| Compound | System | Method | Remark | net growth per cycle of molybdenum at a deposition temperature of 400 °C [atoms/nm²] |
|---|---|---|---|---|
| thermal atomic layer deposition of Mo on Mo(110) using MoCl5, CH3CH2I and H2, pulsed in that order | doses: 10 Pa for 2 s then 100 Pa for 10 s then 100 Pa for 10 s, with 5 s purges | a mean-field microkinetic model on RPBE//rev-vdW-DF2 (worse than guessing on published processes) | this model missed its lab check; no growth of Mo, with solid Mo2C favoured; that may be false, as this functional puts deposition too far uphill; not yet steady | 0.12 |